Simulation summary

Within DD-PBE0, interstitial H in amorphous In-Ge-O with an In/Ge atomic ratio of 5/1 (remark: a learned potential made the glass; not checked against measurements; leaves out levels buried in the valence band; some of its traps are shallow in r2SCAN, and may ionise in a larger cell) is found to have a standard deviation of the occupied single-particle (Kohn-Sham) defect level across sites, hydroxyl beside two trapped electrons, q = -1 of 0.30 eV.
Those unreacted O-H bonds that were held in place (5 per cell) around the step O-HfCl3* + H2Se → O-HfCl2(SeH)* + HCl (earlier: HfCl4 binds at O-H and loses Cl as HCl) on OH-terminated α-cristobalite SiO2(101) with 4.9 single Si-OH groups per nm² (supercell cross-section 1.6 nm²) was studied in finite-field PBEsol (remark: not checked against measurements; each bond is taken as a local mode), where its combined infrared band strength of their stretches prior to the step, for polarisation normal to the surface equals 162 km/mol.
An O atom (neighbours Ga at 1.83 Å (which has 4 O), Ga at 1.84 Å (4 O), Ga at 1.93 Å (4 O); 3.35 Å from the defect) at an O vacancy holding one H (charge +1; as H on metal; the missing O was bonded to 1 Ga and 2 Zn; nearest metals Zn at 1.7 Å, Zn at 2.0 Å, Ga at 2.9 Å, Ga at 3.0 Å and Ga at 3.4 Å) in a-GaZnO (Ga:Zn = 1:1) was studied in HSE06 on r2SCAN geometries (remark: such values missed their lab check; a learned potential made the glass), where its ¹⁷O QCC (C_Q) equals 4.45 MHz and its electric field gradient asymmetry parameter equals 0.18.
A Pt-on-Al substitution (Pt_Al) in AlSb (No. 216) was studied in r2SCAN+rVV10 with HSE06 band edges (remark: spin-orbit coupling matters here, and is left out; less sure for a partly filled d or f shell), where its (0/+1) CTL above the VBM equals 0.42 eV, its (0/+1) CTL below the CBM equals 1.34 eV, its (-1/0) CTL above the VBM equals 0.84 eV, its (-1/0) CTL below the CBM equals 0.92 eV, its (-2/-1) CTL above the VBM equals 1.34 eV and its (-2/-1) CTL below the CBM equals 0.41 eV.
The reaction O-H* + WF6 → O-WF5* + HF (first ligand exchange) on hydroxylated monoclinic ZrO2(-111), with 2.3 terminal OH, 2.3 bridging OH and 2.3 H2O per nm² (slab area 1.33 nm² per cell) was studied in r2SCAN+rVV10, where its Δμ_⊥ per cell after the step vs. the surface before it (positive outward, any gas product removed) equals -0.45 e Å.
An O atom (neighbours Ga at 1.85 Å (which has 4 O), In at 2.08 Å (5 O), In at 2.31 Å (5 O); 2.19 Å from the defect) at an O vacancy (charge +2; the missing O was bonded to 2 In and 2 Ga; nearest metals In at 2.1 Å, Ga at 2.2 Å, In at 2.2 Å, Ga at 2.5 Å and Ga at 3.7 Å) in amorphous In-Ga oxide (In:Ga = 2:1) (1 eV broadening, energy scale calibrated to ZnO's measured peak) was studied in r2SCAN with a full core hole (remark: such values missed their lab check; a learned potential made the glass), where its E_onset (O K-edge, σ = 0.25 Mb) equals 530.91 eV, its O K-edge XAS centroid (528–548 eV) equals 538.24 eV, its energy of the 1st of 3 peaks in the oxygen K-edge X-ray absorption spectrum equals 533.8 eV, its O K-edge photoabsorption peak location (no. 2 of 3) equals 537.8 eV and its oxygen K-edge NEXAFS peak position (3rd peak out of 3) equals 544.2 eV.
Within r2SCAN+rVV10, Hf0.5Zr0.5O2 (polar orthorhombic, No. 29) doped with Y on 3.12% of cation sites and F on 1.56% of anion sites (zero stress, one Zr16Hf15YO63F special quasirandom structure (SQS)) is found to have a volume per cation site of 33.70 Å3 and an average polar distortion amplitude per anion, measured from the fluorite positions of 0.286 Å.
Within rev-vdW-DF2 on r2SCAN+rVV10 geometries, one triplet O2 molecule in glassy Hf2Si2O5N2 (remark: not checked against measurements; a learned potential made the glass; the search can miss sites where the gas takes an electron or reacts; in some cells the gas is partly an ion, which semilocal DFT favours, or some of the gas's spin passes to the glass) is found to have a median lowest-site insertion energy E_ins (5 cells, free-gas reference, negative = bound) of 0.10 eV.
Within ωB97X-D3(BJ), the gas-phase protolysis Sc(Me-amd)Cp2 + HCl → ScCp2Cl + HMe-amd (HMe-amd: N,N'-dimethylacetamidine, Me-amd: N,N'-dimethylacetamidinate) is found to have an entropy of reaction at 298 K and 1 bar of 42.4 J/(mol K) and a ZPE contribution to the enthalpy of reaction of 15.5 kJ/mol.
Within binary-encounter-Bethe (BEB) theory on G0W0 levels//ωB97X-D3(BJ), gaseous Pt(vtms)(CO)2 (name: dicarbonyl(vinyltrimethylsilane)platinum) (remark: not checked against measurements) is found to have a 70 eV total electron ionisation (EI) cross-section of 31.5 Å², a 100 eV total electron ionisation (EI) cross-section of 30.7 Å², a 200 eV total electron ionisation (EI) cross-section of 24.5 Å², a 500 eV total electron ionisation (EI) cross-section of 14.5 Å² and a 1000 eV total electron ionisation (EI) cross-section of 8.80 Å².
Within r2SCAN+rVV10, vacancy-containing SrZrO3 perovskite (1 Zr-site and 2 O-site vacancies in 8 formula units) (lowest-energy configuration found, zero stress, space group P1) (remark: not checked against measurements; the perovskite cell is partly reconstructed) is found to have a calculated E_gap of 3.67 eV.
Within r2SCAN+rVV10//rev-vdW-DF2, the reaction Ti(N(CH3)2)2Cl2* → Ti(N(CH3)2)Cl2* + N(CH3)2* on Al-terminated γ-TiAl(110) precovered with 3.7 CH3CH(CH2)CH3 per nm² (cell cross-section 1.37 nm^2) (remark: the same calculation in rev-vdW-DF2 missed its lab check on clean surfaces' barriers; the surface itself rearranges; the layer rearranges into a higher form than its reference, and a lower one may exist; may include a further rebuilding of the surface; the slab's lower magnetic state isn't used; it binds differently on the clean surface) is found to have a transition-state energy relative to that on the clean surface, both referenced to the gas phase of 3.20 eV.
The complex formed by a substitutional As impurity and a substitutional Se impurity (As_Si–Se_Si) in diamond cubic Si (No. 227) (charge 0, spin 1/2, about C3v symmetry, nucleus: Si with 4 Si at 2.35 to 2.36 Å, 3.86 Å from the atom with the most spin, mean of 3 alike) was studied in HSE06 hybrid DFT (remark: probably depends on the cell's size; the isotropic part lacks core polarization), where its ²⁹Si isotropic hf coupling (A_xx + A_yy + A_zz)/3 equals -16.3 MHz and its axial spin-dipolar term b of the ²⁹Si A-tensor (A∥ = a_iso + 2b) equals -0.74 MHz.
a near-interface Ge dangling bond with three Ge back-bonds at GeO2/Ge(001) (0.9 Å into the Ge from interface 1, total charge 0, reaction: Ge• + H2O → Ge-OH + H) was studied in HISS (remark: one path at one site in one model; the bonds that change differ from those named; the released atom ends up bonded, not free; an end point may not be fully relaxed; may include a change elsewhere in the stack; the path dips below its end; not checked against measurements), where its E_FS relative to neutral DB + H2O(g) equals 1.30 eV.
fluorinated cubic bixbyite Y2O3(111) (initial bridging F density 3.1 nm⁻²) at an adsorbed HF coverage of 2.1 nm⁻² (1.94 nm^2 surface supercell) was studied in r2SCAN+rVV10, where its valence band maximum of the slab's upper half relative to vacuum equals -5.62 eV and its conduction band minimum of the slab's upper half relative to vacuum equals -1.25 eV.
Within RPBE ΔSCF on r2SCAN+rVV10 geometries, a surface Ta atom (bonded to 10 Ta, and to O of the adsorbate; level with the adsorbate-free surface's top heavy atom; one of 2 alike) beside intact adsorbed HCOOH on Ta(110) (clean surface) (adsorbate coverage of 0.81 per nm²) is found to have an E_B(Ta 4f7/2) (E_F = 0, calibrated to one experimental line) of 22.20 eV and a ΔE_B(Ta 4f7/2) relative to the substrate line of 0.63 eV.
Si3H8* → SiH3SiHSiH3* + H* on Si-terminated CoSi2(111) with 4.0 Cp nm⁻² preadsorbed (cell cross-section 1.49 nm^2) was studied in harmonic transition-state theory on rev-vdW-DF2 (remark: this method missed its lab check on clean surfaces' barriers; the layer has a lower arrangement that the search missed; the barrier may be too high, as the path starts above the reactants' lowest state), where its log10 of the forward rate constant in s⁻¹ at 200 °C equals -4.6, its log10 of the forward rate constant in s⁻¹ at 300 °C equals -1.8, its log10 of the forward rate constant in s⁻¹ at 400 °C equals 0.1 and its base-10 logarithm of the reaction probability per incident gas molecule at 300 °C, if not blocked by the layer equals -13.5.
Within LDA on r2SCAN+rVV10 geometries, a substrate-free HfO2 film 5 cation layers thick, cut parallel to the (101) plane of the tetragonal P42/nmc crystal (H2O adsorbed on both surfaces at 2 per 45 Å² each, indexed to lattice parameters 3.6, 3.6 and 5.2 Å) (remark: the same calculation in r2SCAN+rVV10 missed its lab check; the bare film is only metastable; it may have no barrier to the lower form; only metastable) is found to have an integral adsorption energy per H2O, starting from the uncovered film (negative for exothermic uptake) of -1.881 eV.
Within DD-PBE0 on HSE06 geometries, a vacancy of O next to interstitial H in hexagonal La2O3 (P-3m1) (charge -3, spin 1, on the O site with 4 La at a mean 2.39 Å, about C3v symmetry, nucleus: La with 7 O at 2.34 to 2.76 Å, 4.02 Å from the atom with the most spin, mean of 6 alike) (remark: not fully relaxed) is found to have a N↑ − N↓ in the atom's Voronoi cell of 0.003 electrons.
the 10-cation-layer free-standing (110) slab of NaCl-type GaN (Fm-3m) ((2×2) cell, 3 H2O(ads)/50 Å² on each side) was studied in r2SCAN+rVV10 (remark: not checked against measurements; the film's outer layers changed phase; sensitive to the arrangement of H; the k-mesh can miss a band edge), where its ionisation potential averaged over the two faces equals 3.88 eV, its electron affinity averaged over both surfaces equals 1.92 eV and its calculated E_gap (counting any surface states) equals 1.97 eV.
The reaction Mg(CH3)* + F* + CH4(g) → Mg(CH3)2* + HF(g) at a top Mg atom (originally bonded to 3 O and 3 F) on fluorinated MgO(111), with 13.1 F per nm² (1.22 nm^2 surface supercell) was studied in RPBE//r2SCAN+rVV10 (remark: not checked against measurements), where its reaction energy of the ligand uptake step equals 3.37 eV.
The reaction S-S + CH3OH → S-OCH3 + H-S of one molecule with one S-S bond in glassy GeS2 (at one 2.06 Å bond picked for a low product, with the attacked S bonded to 1 S and 1 Ge, and the leaving S to 1 S and 1 Ge at an angle of 95° to the bond) was studied in r2SCAN+rVV10 (remark: a learned potential made the glass; the highest of 2 saddles), where its calculated band gap E_g at Γ for the transition structure equals 1.13 eV.
Within r2SCAN ΔSCF on r2SCAN+rVV10 geometries, a surface As atom (bonded to Ga and 2 In, and to Si of the adsorbate; 0.5 Å below the adsorbate-free surface's top heavy atom) beside reacted Si2Cl6 (split into Cl5Si2 (on As) and Cl (on Ga)) on clean In0.5Ga0.5As(110) (adsorbate coverage of 0.69 per nm²) (remark: its lab check passed, but had no case like this; the alloy is an ordered stand-in; its calibration, in a metal, may not carry over; other products may be lower) is found to have an E_B(As 3d5/2) (adsorbate-free surface E_vac = 0, calibrated to one experimental line) of 45.94 eV.
An O atom (bonded to 1 In and 2 Ga; to 1 In, 1 Ga and 1 Zn without the defect; 2.75 Å from the defect) at an O vacancy with one H 2.5 Å away (charge -1; as H on metal; the missing O was bonded to 1 In and 2 Zn; the metals nearest to the vacant site are Zn at 1.2 Å, In at 1.9 Å, Zn at 2.8 Å, Ga at 3.1 Å and Ga at 3.4 Å) in a-InGaZnO4 at a low density of 5.24 g/cm³ was studied in LAK on r2SCAN geometries (remark: such values missed their lab check; a learned potential made the glass; metals trap two of the electrons, and in HSE06 such forms are almost never as stable as charge +1), where its ¹⁷O QCC (C_Q) equals 3.56 MHz.